BaFeSi$_4$O$_{10}$ in No. 129 | r2SCAN+U | calculated band gap 3.48 eV
WOBr4 in I4 | hybrid DFT (HSE06) | calculated band gap 1.81 eV